Computed values

formula & space group & theory & result \\
\hline
NiCrTe4 & P2/m & r²SCAN+rVV10 & states at the Fermi level per eV per atom of its element (Ni 3d) 0.23; states at the Fermi level per eV per atom of its element (Cr 3d) 0.15; states at the Fermi level per eV per atom of its element (Te 5s) 0.009; states at the Fermi level per eV per atom of its element (Te 5p) 0.38 \\
Sc3Ni3Zn8 & Immm & r2SCAN & states at the Fermi level per eV per atom of its element (Sc 3d) 1.01; states at the Fermi level per eV per atom of its element (Ni 3d) 0.52; states at the Fermi level per eV per atom of its element (Zn 3d) 0.012 \\